At the HSE06 level, B3 magnesium selenide shows a net magnetic moment μ of 0.00 μB/atom.
At the r2SCAN+rVV10 level, HfTiCN [R3m] shows a net magnetic moment μ of 0.00 μB/atom.
At the PBEsol level, CaSc3AsSe3 [Pm-3m] shows a net magnetic moment μ of 0.00 μB/atom.
At the HSE06 level, tetragonal Ca₂Ge₇O₁₆ [P4̄b2, #117] shows a net magnetic moment μ of 0.00 μB/atom.